DFT results

r2SCAN predicts that an O atom (bonded to 1 In and 3 Zn; 4.00 Å from the defect) at interstitial H (charge -1; as a hydroxyl; nearest metals Zn at 2.6 Å, In at 2.6 Å, In at 2.7 Å, Ga at 3.0 Å and Ga at 3.1 Å) in amorphous In-Ga-Zn oxide (In:Ga:Zn = 1:3:2) (remark: not checked against measurements; a learned potential made the glass; metals trap two of the electrons, and in HSE06 such forms are almost never as stable as charge +1; without the cell's charged background, about 0.2 eV higher per unit of positive charge; with the core hole its sign may differ) has an O 1s binding energy shift in the initial-state approximation, relative to the O mean in the pristine film of 0.03 eV and an initial-state O 1s core-level shift (CLS) from the same atom's binding energy in the pristine structure of -0.15 eV.